Simulation summary

a-TiO2, reaction Ti-O + HBr → Ti-Br + H-O of one molecule with one Ti-O bond, one bond chosen for a low-lying TS, d(Ti–O) = 1.92 Å, ∠Ti–O–Ti = 101° and 131° from this bond, 5 O on the attacked Ti, 3 Ti on the leaving O | rev-vdW-DF2 on r2SCAN+rVV10 geometries (remark: the same calculation in r2SCAN+rVV10 missed its lab check on reaction energies; a learned potential made the glass; other bonds change too; the search is unsure in glasses with a metal; the molecule falls apart with no barrier; the attacked bond doesn't fully break) | reaction energy (from the free gas and the empty glass, negative if favourable): 0.26 eV
surface reaction HCOOH_ads → CHOH_ads + O_ads on Mo(321) with 7.2 × 10¹⁴ cm⁻² of preadsorbed Cl, slab area 1.11 × 10⁻¹⁴ cm² per cell | optB88-vdW//rev-vdW-DF2 (remark: not checked against measurements; the layer rearranges into a higher form than its reference, and a lower one may exist) | reaction energy (each species adsorbed separately): -0.98 eV
H-elimination step cyclo[CCH2CHCHCCHCHCH]* → cyclo[CCHCHCHCCHCHCH]* + H* on an Rh(100) slab | RPBE//rev-vdW-DF2 (remark: not checked against measurements) | reaction energy (each species adsorbed separately): -0.05 eV
CH2CH* → C2H2* + H* on Co/Si-terminated CoSi2(110) | optB88-vdW//rev-vdW-DF2 (remark: not checked against measurements) | reaction energy (each species adsorbed separately): 0.18 eV
reaction Si3H8* + F* → SiH3SiH2SiH2* + HF* on Si-terminated PtSi(011) (axes b < a < c) precovered with 5.1 F per nm², slab area 1.58 × 10⁻¹⁴ cm² per cell | r2SCAN+rVV10//rev-vdW-DF2 (remark: not checked against measurements; it may split as it lands; the surface itself rearranges) | reaction energy (each species adsorbed separately): 0.60 eV
chlorinated α-Al2O3(0001), with 5.1 terminal Cl and 5.1 bridging OH per nm², reaction O-H* + Ta(NMe2)5 → O-Ta(NMe2)4* + HNMe2 (first ligand exchange), 1.37 nm² cell | ωB97M-V//r2SCAN+rVV10 (remark: not checked against measurements; other bonds change too) | reaction energy (from the separated reactants to the separated products): -0.47 eV | reaction energy (from the separated reactants to the adsorbed products, before desorption): -1.05 eV | desorption energy of the gaseous product: 0.58 eV
dissociation of adsorbed TaF5 into adsorbed TaF4 and F on the I-covered, Al-terminated Al3Ta(110) surface (2.9 I nm⁻²), slab area 1.4 × 10⁻¹⁴ cm² per cell | RPBE//rev-vdW-DF2 (remark: this method puts whole depositions too far uphill; an adsorbed state may be short-lived) | reaction energy (each species adsorbed separately): -0.27 eV
HCOOH* → CHOH* + O* on Ir(111) precovered with 2.9 CH2CHCH2/nm², slab area 1.03 × 10⁻¹⁴ cm² per cell | RPBE//rev-vdW-DF2 (remark: not checked against measurements) | reaction energy (each species adsorbed separately): 0.65 eV
a-InGaZnO4 surface with an areal OH density of 6.9 × 10¹⁴ cm⁻², reaction O-H* + SnBr4 → O-SnBr3* + HBr (first ligand exchange), simulation box cross-sectional area: 1.16 nm2 | RPBE//r2SCAN+rVV10 (remark: not checked against measurements; one patch of a glass that a learned potential made; other bonds change too) | reaction energy (from the separated reactants to the separated products): 0.75 eV | reaction energy (from the separated reactants to the adsorbed products, before desorption): 0.75 eV | desorption energy of the gaseous product: -0.01 eV
reaction ZrCpCl3* → ZrCpCl2* + Cl* on Al-terminated D023-ZrAl3(110) | optB88-vdW//rev-vdW-DF2 (remark: this method puts whole depositions too far uphill) | reaction energy (each species adsorbed separately): -0.47 eV
otherwise H-covered diamond(001)-2×1, reaction PH2* → PH* + H* (decomposition of an adsorbed fragment; the group's H moves to a surface C atom that is bonded to its site) at the two atoms of one dimer (C-PH2 and bare C), 1.01 nm² cell | ωB97M-V//r2SCAN+rVV10 (remark: not checked against measurements) | reaction energy: -1.09 eV
dissociation of adsorbed CH3CHCHN(CH3)CH3 into adsorbed N(CH3)2 and CH3CHCH on Ni/Si-terminated NiSi(010) (lattice parameters b < a < c) | optB88-vdW//rev-vdW-DF2 (remark: not checked against measurements) | reaction energy (each species adsorbed separately): -0.50 eV
bare Co(0001) surface, reaction Br* + H* → HBr (ligand's removal by adsorbed hydrogen; following HBr → Br* + H*), slab model with a 0.84 nm² lateral cell | r2SCAN+rVV10 (remark: not checked against measurements) | reaction energy (to the separated products): 2.57 eV | reaction energy (to the adsorbed products, before desorption): 2.20 eV | desorption energy of the gaseous product: 0.37 eV
otherwise H-covered Ge(001) with a (2×1) reconstruction, reaction SiH2CH3* + H* → SiH2* + CH4(g) (elimination from an adsorbed fragment; the group's CH3 leaves with the other site's H) at neighbouring atoms of two dimers in one row (Ge-SiH2CH3 and Ge-H), slab model with a 2.56 nm² lateral cell | RPBE//r2SCAN+rVV10 (remark: not checked against measurements; a state with two lone dangling bonds may have a lower, spin-polarized form; other bonds change too; the path's product lies well above the lowest) | reaction energy (to the adsorbed products, before desorption): 0.94 eV
bromine transfer from adsorbed SiHBr3 to the Si-terminated HfSi(210) surface (b < c < a setting) to form adsorbed SiHBr2 | optB88-vdW//rev-vdW-DF2 (remark: not checked against measurements) | reaction energy (each species adsorbed separately): -1.06 eV
a-TiSi2O6, reaction Si-O + H2O → Si-OH + H-O of one molecule with one Si-O bond, average of 3 typical bonds | r2SCAN+rVV10 (remark: this method missed its lab check on reaction energies; a learned potential made the glass; the search is unsure in glasses with a metal; at some sites the attacked bond doesn't fully break) | reaction energy (from the free gas and the empty glass, negative if favourable): 0.07 eV
a-GeS2, reaction S-S + HBr → S-Br + H-S of one molecule with one S-S bond, average of 3 typical bonds | r2SCAN on r2SCAN+rVV10 geometries (remark: the same calculation in r2SCAN+rVV10 missed its lab check on reaction energies; a learned potential made the glass; many such bonds gave no path) | reaction energy (from the free gas and the empty glass, negative if favourable): 0.66 eV
a-Si3N4 with 4.3 NH2/nm² and 4.3 NH/nm², etch step (*N)3SiF + HF(g) + HF(g) → (*N)2SiF2 + *NH + HF(g) (HF breaking the Si-N back bond, with a second HF as the proton's relay), reacting Si: initial d(Si-F) = 1.60 Å, d(Si-N) = 1.73, 1.76, 1.78 Å, 1.78 Å bond broken, 1.16 nm² supercell | rev-vdW-DF2//r2SCAN+rVV10 (remark: not checked against measurements; its edge-sharing tetrahedra may be unusually reactive; one patch of a glass that a learned potential made; one site of one small amorphous model; the surface is metastable, as it has a lower form) | reaction energy (from the separated reactants to the separated products): -1.83 eV | reaction energy (from the separated reactants to the adsorbed products, before desorption): -2.26 eV | desorption energy of the gaseous product: 0.42 eV
CH2C(O)CHCHCHC* → CH2C(O)CCHCHC* + H* on Pt(111) | r2SCAN+rVV10//rev-vdW-DF2 (remark: not checked against measurements) | reaction energy (each species adsorbed separately): 0.11 eV
hydroxylated (0001) surface of hexagonal La2O3 with 10.0 OH groups per nm², reaction O-H* + O-TiCl3* → (O)2TiCl2* + HCl (later ligand exchange; following O-H* + TiCl4 → O-TiCl3* + HCl; the grafted Ti is bonded to one O and two OH of the surface), slab model with a 1.20 nm² lateral cell | r2SCAN+rVV10 (remark: not checked against measurements) | reaction energy (to the separated products): 1.53 eV
GaN(10-10) passivated with a single NH2 on every outermost Ga and a single H on every outermost N, etch step *Ga + *NH2 + HF(g) + HF(g) → *Ga-F + HF(g) + NH3(g) (HF turning NH2 into NH3, with a second HF as the proton's relay), simulation box with 0.99 nm² in-plane area | RPBE//r2SCAN+rVV10 (remark: not checked against measurements) | reaction energy (from the separated reactants to the separated products): -1.08 eV | reaction energy (from the separated reactants to the adsorbed products, before desorption): -1.30 eV | desorption energy of both gaseous products: 0.22 eV
a-As2Se3, reaction Se-Se + H2 → Se-H + H-Se of one molecule with one Se-Se bond, one bond chosen as typical (2.37 Å), attacked Se coordinated by 1 Se and 1 As, leaving Se by 1 Se and 1 As, angle to the bond 101° | r2SCAN on r2SCAN+rVV10 geometries (remark: the same calculation in r2SCAN+rVV10 missed its lab check on reaction energies; a learned potential made the glass) | reaction energy (from the free gas and the empty glass, negative if favourable): 0.20 eV
scission of surface-bound CH3N(CH)CH into surface-bound CH3NCH and CH on the Al/Ru termination of RuAl(110) | optB88-vdW//rev-vdW-DF2 (remark: not checked against measurements) | reaction energy (each species adsorbed separately): -1.14 eV
reaction AlH2(dmap)* → AlH(dmap)* + H* on Al/Cu-terminated η2-CuAl(001) (axes b < c < a), dmap: 1-dimethylamino-2-propoxide | r2SCAN+rVV10//rev-vdW-DF2 (remark: this method puts whole depositions too far uphill) | reaction energy (each species adsorbed separately): 0.44 eV
reaction AlH(acac)* → Al(acac)* + H* on Al/Cu-terminated θ-CuAl2(101), acac: acetylacetonate | rev-vdW-DF2 (remark: this method puts whole depositions too far uphill) | reaction energy (each species adsorbed separately): 0.38 eV
fragmentation of surface-bound Ni(CH3N(CH2)CH2CH2N(CH3)CH3) into adsorbed atomic nickel and adsorbed CH3N(CH2)CH2CH2N(CH3)CH3 on the aluminum-terminated Ni2Al3(10-11) facet | optB88-vdW//rev-vdW-DF2 (remark: this method puts whole depositions too far uphill) | reaction energy (each species adsorbed separately): 0.00 eV
loss of one Cl atom from adsorbed SiClCH3 to the surface, forming SiCH3* and Cl*, on Si-terminated Mo5Si3(110) | rev-vdW-DF2 (remark: not checked against measurements) | reaction energy (each species adsorbed separately): -0.38 eV
reaction cyclo[C(CH)CCHCHCH]* → cyclo[CCCHCHCH]* + CH* on Si-terminated ZrSi2(021) (axes c < a < b) | RPBE//rev-vdW-DF2 (remark: not checked against measurements) | reaction energy (each species adsorbed separately): 0.09 eV
reaction Ni(CH2CHCH2)(Cp)* → Ni(Cp)* + CH2CHCH2* on Si-terminated NiSi2(111) precovered with 15.6 Ni per nm², slab area 1.15 × 10⁻¹⁴ cm² per cell | rev-vdW-DF2 (remark: this method puts whole depositions too far uphill) | reaction energy (each species adsorbed separately): -0.31 eV
Ru(10-10) with 9.8 O per nm² on its terrace, etch step *RuO + *O → RuO2(g) (the Ru is an adatom, and takes O from the terrace), 0.92 nm² cell | rev-vdW-DF2//r2SCAN+rVV10 (remark: not checked against measurements; another form of the site takes a further ligand with no barrier; its electronic state is in doubt; r2SCAN+rVV10's magnetism here may be an artefact) | reaction energy (to the adsorbed products, before desorption): -0.25 eV | reaction energy (to the adsorbed product in its lowest form found): -1.64 eV
hydrogenated a-Si containing 10 atomic percent hydrogen (represented by H12Si108), reaction Si-H + HCl → Si-Cl + H2 of one molecule with one Si-H bond, for a typical Si–H bond of 1.5 Å, d(Si–H) = 1.50 Å and d(Si–Si) = 2.38, 2.39, 2.41 Å at the attacked Si, departing H coordinated to 1 Si | r2SCAN+rVV10 (remark: this method missed its lab check on reaction energies; a learned potential made the glass; some cells of the glass have a lower form) | reaction energy (from the free gas and the empty glass, with the by-product removed to the gas, negative if favourable): -0.25 eV
loss of one H atom from adsorbed Ti(CH3)Cl3 to the surface, forming Ti(CH2)Cl3* and H*, on Al-terminated Al3Ti(110) | optB88-vdW//rev-vdW-DF2 (remark: this method puts whole depositions too far uphill) | reaction energy (each species adsorbed separately): 0.45 eV